First-principles data

1. amorphous InGaZnO4 quenched at 3 K/ps, O atom (bonded to 3 In and 1 Zn; 3.36 Å from the defect) at an O vacancy holding one H (charge +1; as H on metal; the missing O was bonded to 1 In, 1 Ga and 2 Zn; nearest metals Ga at 1.9 Å, Zn at 2.1 Å, Zn at 2.5 Å, In at 2.6 Å and Ga at 3.5 Å): DFT (r2SCAN) (remark: such values missed their lab check; a learned potential made the glass; the sign means little, as η is near 1) oxygen-17 quadrupolar coupling C_Q -2.16 MHz, quadrupole asymmetry parameter η 0.93